Formula & Symmetry & Case & Theory & Electronic DOS in a window of about ±0.4 eV centered on the Fermi energy [states/eV per atom] \\
\hline
HfTiSe3Te & P21/m & neutral Cu interstitial, 24-atom cell & rev-vdW-DF2 & 0.460 \\